First-principles data

crystal, symmetry, case, method, remark, result
Y3AuAl3Ge2, P-62m, 197Au Mössbauer spectrum, r²SCAN, -, quadrupolar splitting for Au -0.81 mm/s; EFG V_zz (Au) -7.65 ×10²¹ V/m²; EFG asymmetry parameter η at the Au site 0.00
Mn2Co2RhIrAl2, P-4m2, -, r²SCAN, -, EFG V_zz (Mn) -0.29 ×10²¹ V/m²
hexagonal Y6RuSb2, "P-62m, No. 189", 99Ru Mössbauer spectrum, r2SCAN+rVV10, -, Ru IS vs. Ru metal 0.17 mm/s; EFG asymmetry parameter η at the Ru site 0.06
tetragonal HfCrIr2, "P4/mmm, No. 123", -, r²SCAN, -, EFG V_zz (Ir) 15.5 ×10²¹ V/m²; EFG asymmetry parameter η at the Ir site 0.51; absolute value of the nuclear quadrupole coupling constant of iridium 306 MHz; highest ν_NQR(Ir) 159 MHz
C15 HfV2, "Fd-3m, No. 227", -, PBE0, -, formation enthalpy -0.14 eV per atom
Ca4Se3S, P4/mmm, -, r2SCAN+rVV10 and r2SCAN, -, hole polaron effective mass 0.99 m_0
Fe3CoAl4, P4/mmm, -, r2SCAN with spin–orbit coupling, -, anisotropy constant K -0.34 MJ/m³; magnetocrystalline anisotropy (MCA) -0.052 meV per magnetic atom
trigonal SrPtIO6, "P312, No. 149", -, r2SCAN shifted to the HSE06 gap, -, "RI (long-wavelength limit) 2.35; electronic contribution to the dielectric constant 5.52; RI at 589 nm 2.15; birefringence in the long-wavelength limit 0.199; birefringence (λ = 589 nm) 0.431; E_onset (direct absorption, α = 1/μm) 1.38 eV"
tetragonal BaAu2O4, "I41/a, No. 88", "substitutional Y impurity at the Ba site, assuming phase equilibrium with the bulk decomposition products", r2SCAN with HSE06 band edges, further charges may be stable, E_form (E_F at midgap) 1.61 eV
tetragonal La4YN5, "I4, No. 79", holes, HSE06 with spin–orbit coupling, -, thermopower at 300 K for a doping level of 1e+18 cm⁻³ 517 μV K⁻¹; thermopower at 300 K for a doping level of 1e+19 cm⁻³ 330 μV K⁻¹; thermopower at 300 K for a doping level of 1e+20 cm⁻³ 182 μV K⁻¹; thermopower at 300 K for a doping level of 1e+21 cm⁻³ 63 μV K⁻¹
Sc8IrAl2, Immm, 193Ir Mössbauer spectrum, r²SCAN, -, quadrupolar splitting for Ir -4.52 mm/s; EFG V_zz (Ir) -28.8 ×10²¹ V/m²; EFG asymmetry parameter η at the Ir site 0.33
tetragonal Ca3SnTe4, "P4/mmm, No. 123", holes, r2SCAN with spin–orbit coupling, "The undoped crystal's own electrons and holes change the coefficient by 10 μV/K or more up to 10¹⁸ per cm³ at 900 K, and the second set's often at heavier doping and lower temperature too. Those values hang on the gap, and on giving electrons and holes the same relaxation time. r2SCAN usually makes a gap too narrow. HSE06 gives these bands a gap of 0.86 eV", peak thermoelectric power factor per relaxation time at 900 K 28 ×10¹⁰ W/(m K² s)